Computed values

| Crystal | Symmetry | System | Functional | Remark | Result |
|---|---|---|---|---|---|
| TiB2 | P6/mmm | Y on Ti's site | r²SCAN | not checked against measurements; may not be converged with the cell's size | solution energy of Y relative to bulk Y and bulk Ti 2.90 eV |
| orthorhombic TiSi2 | Cmcm | Bi at the Si position, most favorable crystallographically distinct site | r²SCAN | not checked against measurements | solution energy of Bi relative to bulk Bi and bulk Si 3.01 eV |
| cubic Ag | Fm-3m | Bi at a substitutional site | optB86b-vdW on r²SCAN geometries | not checked against measurements | E_sol(Bi) vs. bulk Bi 0.33 eV |
| ZrSi2 | Cmcm | K on Si's site, the lowest of the inequivalent sites | PBEsol on r²SCAN geometries | not checked against measurements | solution energy of K relative to bulk K and bulk Si 4.36 eV |
| additional vanadium atom in the amorphous NbN matrix | - | optimized from starting points in the largest free-volume pockets, avg. over sites | PBEsol on r²SCAN geometries | not checked against measurements; a learned potential made the glass; the glass settled further at some sites | incorporation energy with respect to bulk V -0.81 eV |
| LaAlO3 in non-crystalline form | - | one Ne atom, lowest-energy site in one cell, centered 2.56 Å from the nearest atom of the pristine glass, shortest contact Ne–O 2.64 Å | PBE0-D3(BJ) on r²SCAN+rVV10 geometries | not checked against measurements; a learned potential made the glass | solution energy (relative to the free gas, negative if bound) 0.44 eV |
| orthorhombic MoN | Pnma | one Cl atom captured by the N monovacancy, Cl adjacent to 6 Mo and 7 N, including the cost of creating the vacancy, HCl as Cl source with H2 as by-product, elemental reservoir for the removed N | r²SCAN | not checked against measurements; the defect's cell may have distorted, which slightly raises its energy | solution energy E_sol excluding zero-point energy 4.64 eV; zero-point-corrected energy of solution ΔE_sol 4.66 eV |
| hexagonal NbN | P-6m2 | Mn at the N position, chemical-potential range limited by precipitation of the pure elements or by vacancies forming spontaneously, without other compounds as competing phases | r²SCAN | not checked against measurements | heat of solution of bulk manganese at the Nb-rich limit 5.06 eV; heat of solution of bulk manganese at the N-rich limit 7.72 eV |
| interstitial Pt atom in fluorinated silicate glass (SiOF) containing 7% F | - | q = +2 e, Fermi level in mid-gap, arithmetic mean over the global-minimum sites of the cells | HSE06 on r²SCAN geometries | not checked against measurements; the glass is a bond-switching model | formation energy with μ_Pt set to the energy of an isolated Pt atom 1.24 eV |
| Zr | P63/mmc | Os on Zr's site | r²SCAN | not checked against measurements | E_sol(Os) vs. bulk Os 0.33 eV |
| Ta atom dissolved interstitially in amorphous Ru37Ta37N26 | - | optimized from starting points in the largest free-volume pockets, avg. over sites | PBEsol on r²SCAN geometries | not checked against measurements; a learned potential made the glass | incorporation energy with respect to bulk Ta 0.11 eV |
| additional silver atom in an amorphous SiBCN matrix containing 8% hydrogen | - | q = +1 e, Fermi level in mid-gap, arithmetic mean over the global-minimum sites of the cells | r²SCAN+rVV10 on r²SCAN geometries | not checked against measurements; the glass is a bond-switching model; the guest binds to a flaw of the glass in some cells; the glass settled further in some cells | incorporation energy with respect to bulk Ag 1.09 eV; formation energy with μ_Ag set to the energy of an isolated Ag atom -2.08 eV |
| orthorhombic TiSi | Pnma | Au at the Si position, chemical-potential range limited by precipitation of the pure elements or by vacancies forming spontaneously, without other compounds as competing phases | r²SCAN | not checked against measurements | heat of solution of bulk gold at the Ti-rich limit -0.08 eV; heat of solution of bulk gold at the Si-rich limit 1.53 eV |
| an extra Sn atom in amorphous Ta39Al14N47 | - | relaxed from the largest voids, mean over sites | r²SCAN | not checked against measurements; a learned potential made the glass | incorporation energy with respect to bulk Sn 2.64 eV |
| cubic HfC | Fm-3m | La at the Hf position | optB86b-vdW on r²SCAN geometries | not checked against measurements | solution energy of La relative to bulk La and bulk Hf 4.93 eV |
| hexagonal TaSi2 | P6222 | Ca at the Si position | PBEsol on r²SCAN geometries | not checked against measurements | solution energy of Ca relative to bulk Ca and bulk Si 3.60 eV |